Q: What does r²SCAN give for monoclinic YNaO2 in C2/m, #12?
A: The static dielectric constant κ is 13.5.

Q: What does PBEsol give for YCd2SbO6 in R3 (on the lattice of YCd2AsO6)?
A: The static dielectric constant κ is 15.2.

Q: What does r²SCAN+D3(BJ)-ATM give for chalcopyrite MgSiAs2 in I-42d, #122?
A: The static dielectric constant κ is 10.7.

Q: What does r²SCAN give for CdIn2S4 in I-42m (+4.5% shear strain between [001] and [100])?
A: The static dielectric constant κ is 9.1.
In the lab, unstrained CdIn2S4 (Fd-3m) shows a static permittivity of 17.

Task: estimate the PBEsol result for monoclinic Cs2BrClF4 in P2/m, #10.
Answer: static dielectric constant κ 6.4

Q: What does PBEsol give for Rb2KTeH in P4/mmm (+1% uniaxial strain along [100])?
A: The static dielectric constant κ is 13.6.

Task: estimate the r²SCAN result for cubic LaAlF6 in Fm-3m, #225.
Answer: static dielectric constant κ 5.7

Q: What does PBEsol give for tetragonal LiK2AgO2 in I4/mmm, #139?
A: The static dielectric constant κ is 8.1.